Computed values

orthorhombic Ga2Al2N3P (space group Cmm2) by MS0 (remark: doubtful) => hole mass (harmonic mean over directions) 0.556 m_e